Calculated properties

Q: What does HSE06 hybrid DFT give for a Si antisite on the N site in beta-Si3N4 (charge +2, spin 1/2, on the N site with 3 Si at a mean 1.73 Å, about C1 symmetry, nucleus: N with 3 Si at 1.71 to 1.74 Å, 2.97 Å from the atom with the most spin)?
A: The smallest-magnitude principal value of the ¹⁴N hyperfine tensor is 8.38 MHz, the nitrogen-14 hyperfine interaction tensor eigenvalue with the middle absolute value is 8.53 MHz, the ¹⁴N hyperfine A-tensor eigenvalue with the largest absolute value is 19.7 MHz and the core contribution to A_iso(¹⁴N) is -3.58 MHz.